orthorhombic Ga5P3Se3 [Pmm2], H interstitial defect
functional: r²SCAN with HSE06 band edges
(+1/-1) thermodynamic transition level above the valence band edge: 1.25 eV
(+1/-1) thermodynamic transition level below the conduction band edge: 0.34 eV

tetragonal mercury cadmium telluride HgCd3Te4 [P-4m2], vacancy on the Cd sublattice, Wyckoff position 2f (0.5, 0.5, 0.25)
functional: HSE06
(+2/0) thermodynamic transition level above the valence band edge: 0.36 eV
(+2/0) thermodynamic transition level below the conduction band edge: 0.76 eV
(0/-2) thermodynamic transition level above the valence band edge: 0.45 eV
(0/-2) thermodynamic transition level below the conduction band edge: 0.66 eV

trigonal CaTiTeO6 [P312], vacancy on the O sublattice
functional: r²SCAN with HSE06 band edges
remark: further charges may be stable
(+2/0) thermodynamic transition level above the valence band edge: 2.20 eV
(+2/0) thermodynamic transition level below the conduction band edge: 2.10 eV

orthorhombic Ba4B2ON4 [Cmce], vacancy on the O sublattice
functional: HSE06
remark: further charges may be stable
(+2/+1) thermodynamic transition level above the valence band edge: 1.84 eV
(+2/+1) thermodynamic transition level below the conduction band edge: 2.16 eV
(+1/0) thermodynamic transition level above the valence band edge: 3.20 eV
donor ionization energy (+1/0): 0.80 eV

orthorhombic BaTeS3 [Pnma], substitutional Co on the Te site
functional: r²SCAN+rVV10 with HSE06 band edges
(+3/+2) thermodynamic transition level above the valence band edge: 0.22 eV
(+3/+2) thermodynamic transition level below the conduction band edge: 2.46 eV
(+2/+1) thermodynamic transition level above the valence band edge: 0.68 eV
(+2/+1) thermodynamic transition level below the conduction band edge: 2.00 eV
(+1/0) thermodynamic transition level above the valence band edge: 0.79 eV
donor ionization energy (+1/0): 1.89 eV

monoclinic InSbSe [Cm], H interstitial defect
functional: DD-RSH-CAM
(+1/-1) thermodynamic transition level above the valence band edge: 1.32 eV
(+1/-1) thermodynamic transition level below the conduction band edge: 0.45 eV

tetragonal Sr2CuGaO3S [P4/nmm], vacancy on the O sublattice, Wyckoff position 4f (0.75, 0.25, 0.29)
functional: HSE06
remark: further charges may be stable
(+2/+1) thermodynamic transition level above the valence band edge: 1.01 eV
(+2/+1) thermodynamic transition level below the conduction band edge: 1.06 eV
(+1/0) thermodynamic transition level above the valence band edge: 1.01 eV
donor ionization energy (+1/0): 1.05 eV

rhombohedral lanthanum aluminate, La antisite on the Al site
functional: HSE06
(+2/0) thermodynamic transition level above the valence band edge: 1.06 eV
(+2/0) thermodynamic transition level below the conduction band edge: 4.37 eV

orthorhombic magnesium tungsten nitride Mg3WN4 [Pmn2_1], vacancy on the W sublattice
functional: HSE06
remark: further charges may be stable
(+2/+1) thermodynamic transition level above the valence band edge: 2.01 eV
(+2/+1) thermodynamic transition level below the conduction band edge: 2.81 eV
(+1/0) thermodynamic transition level above the valence band edge: 2.66 eV
donor ionization energy (+1/0): 2.16 eV
acceptor ionization energy (0/-1): 3.58 eV
(0/-1) thermodynamic transition level below the conduction band edge: 1.25 eV

Sr3Al2P4 [C2/c], Li on Sr's site, site 4e at 0 0.1 0.25
functional: HSE06
(+1/-1) thermodynamic transition level above the valence band edge: 0.44 eV
(+1/-1) thermodynamic transition level below the conduction band edge: 1.54 eV

triclinic ZnIn2Se2S2 [P1], substitutional Al on the Zn site
functional: HSE06
(+1/0) thermodynamic transition level above the valence band edge: 2.15 eV
donor ionization energy (+1/0): 0.03 eV

DyNbO4 [I41/a], O vacancy
functional: r²SCAN with HSE06 band edges
remark: further charges may be stable; 4f levels left out
(+2/+1) thermodynamic transition level above the valence band edge: 3.23 eV
(+2/+1) thermodynamic transition level below the conduction band edge: 2.23 eV
(+1/0) thermodynamic transition level above the valence band edge: 4.02 eV
donor ionization energy (+1/0): 1.44 eV

rhombohedral Y2Te3 (yttrium(III) telluride) [R-3m], vacancy on the Y sublattice
functional: r²SCAN+rVV10 with HSE06 band edges
remark: further charges may be stable
(+1/-2) thermodynamic transition level above the valence band edge: 0.62 eV
(+1/-2) thermodynamic transition level below the conduction band edge: 0.89 eV
(-2/-3) thermodynamic transition level above the valence band edge: 1.01 eV
(-2/-3) thermodynamic transition level below the conduction band edge: 0.50 eV

MgSn2O5 [Cmcm], interstitial H
functional: r²SCAN with HSE06 band edges
(+1/0) thermodynamic transition level above the valence band edge: 3.55 eV
donor ionization energy (+1/0): 0.05 eV

ε-indium sulfide, substitutional O on the S site
functional: r²SCAN with HSE06 band edges
remark: further charges may be stable
(+4/0) thermodynamic transition level above the valence band edge: 0.38 eV
(+4/0) thermodynamic transition level below the conduction band edge: 1.01 eV

hexagonal calcium gallium nitride Ca6GaN5 [P6_3/mcm], substitutional C on the N site, Wyckoff site 6g, x = 0.7, y = 0, z = 0.25
functional: r²SCAN with HSE06 band edges
(+1/0) thermodynamic transition level above the valence band edge: 0.49 eV
donor ionization energy (+1/0): 1.14 eV
acceptor ionization energy (0/-1): 1.47 eV
(0/-1) thermodynamic transition level below the conduction band edge: 0.16 eV

Sr2DyNbO6 [P21/c], Li on Sr's site
functional: DD-RSH-CAM
remark: 4f levels left out
(+1/-1) thermodynamic transition level above the valence band edge: 1.86 eV
(+1/-1) thermodynamic transition level below the conduction band edge: 4.30 eV

GeS2 [P42/nmc], S on Ge's site
functional: DD-RSH-CAM
(+2/+1) thermodynamic transition level above the valence band edge: 0.27 eV
(+2/+1) thermodynamic transition level below the conduction band edge: 2.53 eV
(+1/0) thermodynamic transition level above the valence band edge: 1.42 eV
donor ionization energy (+1/0): 1.39 eV
acceptor ionization energy (0/-1): 1.46 eV
(0/-1) thermodynamic transition level below the conduction band edge: 1.35 eV

tetragonal MgSb2O4 [P4_2/mbc], interstitial Sb
functional: HSE06
remark: further charges may be stable
(+3/+1) thermodynamic transition level above the valence band edge: 1.84 eV
(+3/+1) thermodynamic transition level below the conduction band edge: 1.59 eV
(+1/0) thermodynamic transition level above the valence band edge: 2.20 eV
donor ionization energy (+1/0): 1.23 eV
acceptor ionization energy (0/-1): 2.65 eV
(0/-1) thermodynamic transition level below the conduction band edge: 0.77 eV

spinel Sn3N4 [Fd-3m], S on N's site
functional: HSE06
(+1/0) thermodynamic transition level above the valence band edge: 1.64 eV
donor ionization energy (+1/0): 0.00 eV

wurtzite cadmium telluride, substitutional Y on the Cd site
functional: DD-RSH-CAM
(+1/0) thermodynamic transition level above the valence band edge: 2.01 eV
donor ionization energy (+1/0): 0.01 eV

weberite-type Y3TaO7 [C222_1], Ta antisite on the Y site, multiplicity 8, Wyckoff letter c, fractional position 0.23, 0.27, 0.26
functional: r²SCAN with HSE06 band edges
remark: further charges may be stable
(+2/0) thermodynamic transition level above the valence band edge: 3.87 eV
(+2/0) thermodynamic transition level below the conduction band edge: 1.28 eV
(0/-3) thermodynamic transition level above the valence band edge: 4.35 eV
(0/-3) thermodynamic transition level below the conduction band edge: 0.80 eV
(-3/-4) thermodynamic transition level above the valence band edge: 4.43 eV
(-3/-4) thermodynamic transition level below the conduction band edge: 0.72 eV

α-silicon nitride, substitutional Zn on the Si site, multiplicity 6, Wyckoff letter c, fractional position 0.09, 0.83, 0.29
functional: HSE06
remark: further charges may be stable
(-1/-2) thermodynamic transition level above the valence band edge: 1.58 eV
(-1/-2) thermodynamic transition level below the conduction band edge: 4.56 eV

wurtzite gallium nitride, substitutional Li on the Ga site neighboring a Be interstitial defect
functional: r2SCAN
remark: Li_Ga–Be_i(0) can rearrange into a lower defect; Li_Ga–Be_i(0) is lower with its parts further apart; Li_Ga–Be_i can rearrange into a lower defect
(+1/0) thermodynamic transition level above the valence band edge: 0.13 eV